Calculated properties

| formula | space group | functional | result |
|---|---|---|---|
| InSn4Te5 | R-3m | r2SCAN+rVV10 | formation energy -0.30 eV/atom |
| KPbFe2I8 (potassium lead iron iodide) | P1, No. 1 | r2SCAN+U+rVV10 | hole mass (at 27° from [011]) 4.2 m_e; hole mass (at 21° from [101]) 7.0 m_e; hole mass (at 16° from [11−1]) 19 m_e |
| Ca3Y2ScSe6 | C2/m | r²SCAN | absorption of a small sphere in water (400 to 700 nm) 11 μm²/μm³; absorption of a small sphere in water (700 to 1350 nm) 30 μm²/μm³ |
| Cs2CoPd2Se4 (cesium cobalt palladium selenide) | Fmmm, No. 69 | r2SCAN+rVV10 | magnetic moment 0.00 μB/atom |
| Y5CS4 | I4/mmm, No. 139 | r²SCAN | resistivity times mean free path along worst axis 36.4 ×10⁻¹⁶ Ω m² |
| AuNbF10 | P-1 | r2SCAN+rVV10 | gap slope with pressure -21.7 meV/GPa; calculated gap slope with log volume 0.30 eV; calculated least direct gap slope with log volume 0.25 eV; hydrostatic bulk modulus 13.9 GPa |
| Pt2HfO6 (platinum hafnium oxide) | P-31m, No. 162 | r2SCAN shifted to the HSE06 gap | refractive index at long wavelengths 2.48; electronic permittivity 6.14; refractive index at 589 nm 2.60; birefringence at long wavelengths 0.174; birefringence at 589 nm 0.191; Abbe number 16 |
| ScRu2Si2 (scandium ruthenium silicide) | I4/mmm, No. 139 | r²SCAN | wavelength (dip in reflectance) 470 nm; reflectance (dip in reflectance) 39 % |
| C14H14N4O4 | P-1, No. 2 | HSE06 | calculated least direct gap 3.18 eV; calculated band gap with spin-orbit coupling 3.14 eV |
| intermetallic Y6Ir2In | Immm, No. 71 | r²SCAN | absorption of a small sphere in water (400 to 700 nm) 18 μm²/μm³; absorption of a small sphere in water (700 to 1350 nm) 5.3 μm²/μm³ |
| Eu(OH)Br | C2/m | r²SCAN | electrons per atom (filled shells, Eu 5d) 0.9; band centre from the valence band top (filled shells, Eu 5d) -5.79 eV; electrons per atom (filled shells, Eu 4f) 7.0; band centre from the valence band top (filled shells, Eu 4f) -0.14 eV; electrons per atom (filled shells, O 2p) 4.9; band centre from the valence band top (filled shells, O 2p) -6.30 eV |
| intermetallic Zr3RuRh2 | P4/mmm, No. 123 | r²SCAN | colour CIELAB (L*) 71; colour CIELAB (a*) 7; colour CIELAB (b*) 3; colour CIELAB (C*) 7 |